Task: estimate the VASP (HSE06 on PBE+U geometries) result for C incorporated in a 20-nanometer Ga₁₇In₁₉N₃₆ film.
Answer: trap energy ET − EV 0.9073 eV, activation energy for electron capture 0.0847 eV and base-10 logarithm of the SRH lifetime τ_SRH -8.97 s

Task: estimate the VASP (PBE+U) result for Ba incorporated in a 10-nanometer Ga₂₁In₁₅N₃₆ film.
Answer: trap energy ET − EV 0.9892 eV, activation energy for electron capture 0.0931 eV, base-10 logarithm of the SRH lifetime τ_SRH -9.04 s and IQE at an injection current density of 1000 A cm⁻² 4.41 %

Task: estimate the VASP (PBE) result for Ca in 400 nm of Ga19In17N36, doped to 1e17 cm⁻³.
Answer: trap energy ET − EV 0.1516 eV, base-10 logarithm of the SRH lifetime τ_SRH -3.45 s, Voc 1.44 V and power conversion efficiency (PCE) 17.9 %